{"compound": "Co₃Cu₂", "space_group": "Immm", "method": "MEAM (force field)", "remark": "without LO-TO splitting", "highest zone-center phonon frequency [cm⁻¹]": 277}
{"compound": "Na₂Zn₂O₃", "space_group": "P4₃2₁2", "system": "nitrogen incorporated on the oxygen sublattice (NO) (4-fold site), 1 in 12", "method": "r2SCAN", "net spin moment of the cell [μB]": 1}
{"compound": "CaCd3", "system": "(111) film, about 13 Å thick, with La for the outermost Ca", "method": "WC", "remark": "doubtful", "density of states within about 0.2 eV of the Fermi level [states/eV per atom]": 0.695}
{"compound": "ordered Cd₀.₅Zn₀.₅S₀.₇₅Te₀.₂₅", "space_group": "P3m1", "system": "(112̄0) slab, 6.1 Å film", "method": "PBEsol", "ionization potential [eV]": 5.60}
{"compound": "TiVN2", "space_group": "P4/mmm", "system": "(110) surface, 4.1 Å film", "method": "PBEsol", "density of states within about 0.2 eV of the Fermi level [states/eV per atom]": 0.846}
{"compound": "orthorhombic nickel germanide", "system": "(010) slab, 7.0 Å film", "method": "PBE+rVV10L", "work function [eV]": 4.64}
{"compound": "silver (Ag)", "system": "(0001) film, about 7 Å thick, with In for the outermost Ag", "method": "LDA", "remark": "doubtful", "density of states within about 0.2 eV of the Fermi level [states/eV per atom]": 0.305}
{"compound": "Sb2SeTe2", "space_group": "R3m", "system": "sheet, 2 layers", "method": "PBE+D3", "remark": "doubtful", "ionization potential [eV]": 4.40}
{"compound": "TaMo₃N₄", "space_group": "C2/m", "system": "(010) slab, 7.2 Å film", "method": "PBEsol", "density of states within about 0.2 eV of the Fermi level [states/eV per atom]": 0.557}
{"compound": "rutile (titanium dioxide)", "system": "(100) slab, 6.9 Å film", "measured": "TiO2 (rutile, P42/mnm): mean surface energy = 2.2 J/m² (anhydrous surface)", "method": "rigid-ion Morse (force field)", "surface energy [J/m²]": 1.84}
{"compound": "Janus SnSSe", "space_group": "P3m1", "system": "sheet, 4 layers", "method": "r2SCAN", "theoretical smallest direct gap [eV]": 1.129}
{"compound": "orthorhombic GeS", "space_group": "Pnma", "system": "sheet, 2 layers", "method": "LDA", "cleavage energy [J/m²]": 0.54}
{"compound": "In2AlAs2Sb", "space_group": "P3m1", "method": "PBEsol", "remark": "without LO-TO splitting", "highest zone-center phonon frequency [cm⁻¹]": 341}
{"compound": "ordered Sc₀.₆Al₀.₄N", "space_group": "C2/m", "method": "PBEsol", "theoretical smallest direct gap [eV]": 1.349}
{"compound": "rock-salt SrSe", "space_group": "Fm-3m", "method": "PBE", "longitudinal speed of sound in a polycrystal [km/s]": 4.241, "transverse speed of sound in a polycrystal [km/s]": 2.528, "elastic Debye temperature [K]": 263.4}
{"compound": "ordered LiTa₀.₅Nb₀.₅O₃", "space_group": "Amm2", "system": "neutral missing oxygen atom (VO) (next to 2 Li and 1 Ta), 30-atom cell", "method": "PBE", "mean outward shift of the defect site's first shell of neighbours [Å]": 0.546, "largest shift of a host atom [Å]": 0.743}